Calculated properties

Crystal & System & Functional & Remark & Initial-state Zn 1s core-level shift (CLS) from the mean Zn binding energy in the defect-free film [eV] & Initial-state ΔBE(Zn 1s) vs. the same atom without the defect [eV] \\
\hline
amorphous-phase InGaZnO4 & Zn atom (bonded to 4 O; 3.61 Å from the defect) at an O vacancy holding two H (charge 0; as two H on metals; the missing O was bonded to 1 Ga and 2 Zn; nearest metals Zn at 1.5 Å, Zn at 2.7 Å, Zn at 2.8 Å, Zn at 3.5 Å and Ga at 3.5 Å) & DFT (r2SCAN) & not checked against measurements; a learned potential made the glass; the structure isn't a minimum in HSE06; includes a lasting rearrangement of the glass; with the core hole its sign may differ & -0.03 & 0.49 \\